First-principles data

second transition state for Sn–O bond breaking in SnO2 wet etching by aqueous F⁻ (cluster model Sn(OH)3-OSn(OH)3), 4 further explicit waters, etchant at 1 mol/L, a path on which the metal first binds the new group; at this point: Sn-O breaks | B3LYP-D4/C-PCM | d(Sn–O) for the bond to the leaving group 3.185 Å | magnitude of the imaginary vibrational frequency 54 cm⁻¹
hydroxylated α-cristobalite SiO2(101) (4.9 OH/nm², single silanols), etch step (*CH2)SiF3 + HF(g) + H2O(g) → *CH3 + H2O(g) + SiF4(g) (HF breaking the last Si-C back bond, with H2O as the proton's relay), 1.63 nm² cell | HSE06-D3(BJ)//r2SCAN+rVV10 with a ωB97M-V cluster correction (remark: r2SCAN+rVV10 missed its lab check on barriers) | activation energy Ea with respect to the adsorbed reactant state 1.90 eV | ΔE‡ measured from the separated reactants 0.57 eV | ΔE‡_rev (adsorbed products → TS) 2.25 eV
MoOCl4* → MoOCl3* + Cl* on Mo(321) precovered with 5.4 Si/nm², 1.11 nm² cell | rev-vdW-DF2 (remark: this method missed its lab check on clean surfaces' barriers; it may split as it lands; further bonds break past the saddle) | barrier height from the adsorbed reactant to the transition state 0.17 eV
intragranular diffusion of Pd in bulk Rh | RPBE (remark: the same calculation in r2SCAN missed its lab check) | Em(Pd_Rh–V_Rh) 1.72 eV